formula	space group	system	theory	remark	energy of formation [eV]
barium palladium telluride BaPdTe	P-6m2	neutral vacant tellurium site (site 2 of 2), pure-element reservoirs, 36-atom supercell	rev-vdW-DF2	doubtful: it includes the strain energy of another functional's geometry	3.83
La2Co3PtAs4	P-4m2	neutral As vacancy (site 3 of 3), 30-atom cell, from the pure elements	r²SCAN	-	3.82